According to HSE06, the lithium diffusion step along O-Si⁴⁺-O (around 20, 144° and 132° Si-O-Si angles) in model A of the +1.0%-strained Si(001)–SiO$_2$ boundary with overall charge +1 has an E$_m$ of 0.38 eV.
At the LDA (CP2K, on a learned potential's structure, grid ry: 600, mesh ang: 28, transmission mesh ang: 130) level, the Cu Σ9(221) GB with interstitial S at site 1 shows a specific resistance of 0.709 fΩ m².